First-principles data

rhombohedral Cs3Cu3P2 (R-3m) / DFT-r2SCAN / enthalpy of formation: -0.39 eV atom⁻¹
tetragonal Ag2CdGeTe4 (101) (I-4) / r2SCAN+rVV10 / surface energy: 0.38 J/m²
LiNbO3-type MgTiO3 (R3c), temperature: 300, mass of: Ti, mass: 92.9 / Boltzmann equation in r2SCAN, with Ti's mass set to 92.9 / Tr(κ_ph)/3 at room temperature from the phonon Boltzmann equation at the r2SCAN level, with one atomic species assigned a different mass: 11.29 W/(m·K) / maximum directional κ_L at room temperature from the r2SCAN phonon Boltzmann transport equation with one element's mass modified: 11.58 W/(m·K) / lattice thermal conductivity along the least conductive direction at room temperature (BTE, r2SCAN, one element's atomic mass modified): 11.15 W/(m·K) / κ_lat anisotropy ratio (max/min) at room temperature from the r2SCAN phonon BTE with mass substitution on a single element: 1.04 / κ_lat (avg., isotopically pure, 300 K, r2SCAN-BTE, mass of one element modified): 11.44 W/(m·K) / average frequency-normalised phonon broadening at room temperature from Boltzmann transport in r2SCAN with a modified mass for one element: 1.50 %
tetragonal IrCu2Ga7 (103) (P4/mnc) / DFT-r2SCAN / surface energy: 0.94 J/m²
triclinic Sr2La2MgTi3O12 (P1) / DFT-HSE06 / crystal density: 5.63 g/cm³ / decomposition energy (negative if stable): 18 meV per atom
monoclinic Y5Al (C2/m) / r2SCAN+rVV10 / average volume per atom: 30.0 Å³ per atom
2H-SnS2, gap: HSE06 / MPB, on r2SCAN with the gap of HSE06 / short-wavelength limit of anomalous group-velocity dispersion in a waveguide: 662 nm
GdGaO3 (Pnma) / DFT-r2SCAN (remark: without scattering by spins) / a-axis lattice thermal conductivity at room temperature (r2SCAN, phonon BTE): 6.00 W/(m·K) / lattice thermal conductivity along the b axis at room temperature (BTE, r2SCAN): 7.27 W/(m·K) / κ_L along c at room temperature (r2SCAN-BTE): 7.22 W/(m·K) / average LTC at room temperature excluding isotope scattering, from r2SCAN Boltzmann transport calculations: 6.90 W/(m·K) / largest eigenvalue of κ_lat (r2SCAN, phonon BTE, T = 300 K): 7.27 W/(m·K)
hexagonal SrP (P-62m), element: P, hole: whole / r2SCAN, with a whole hole / first inflection point of the P K-edge with a full core hole: 2142.2 eV / position of the lowest-energy peak in the phosphorus K-edge X-ray absorption spectrum calculated with a full 1s core hole: 2142.8 eV / X-ray absorption cross section at the first maximum of the phosphorus K edge in the full-core-hole approximation: 0.117 Mb / energy of the strongest P K-edge peak (full core hole): 2148.5 eV
cubic SrSm2O4 (Fd-3m), temperature: 600, mass of: Sr, mass: 300.0 / Boltzmann equation in r2SCAN, with Sr's mass set to 300 / Tr(κ_ph)/3 at T = 600 K from the phonon Boltzmann equation at the r2SCAN level, with one atomic species assigned a different mass: 4.78 W/(m·K) / maximum directional κ_L at 600 K from the r2SCAN phonon Boltzmann transport equation with one element's mass modified: 4.78 W/(m·K) / lattice thermal conductivity along the least conductive direction at 600 K (BTE, r2SCAN, one element's atomic mass modified): 4.78 W/(m·K) / κ_lat anisotropy ratio (max/min) at 600 K from the r2SCAN phonon BTE with mass substitution on a single element: 1.00 / κ_lat (avg., isotopically pure, 600 K, r2SCAN-BTE, mass of one element modified): 4.80 W/(m·K) / average frequency-normalised phonon broadening at 600 K from Boltzmann transport in r2SCAN with a modified mass for one element: 4.74 %
Sc2SbSe (Pmmn), (012) surface / DFT-r2SCAN / surface energy: 0.91 J/m²
orthorhombic MgCd2S3 (Cmc21) / r2SCAN+rVV10 / modulus of rigidity (G): 17 GPa / Young modulus: 47 GPa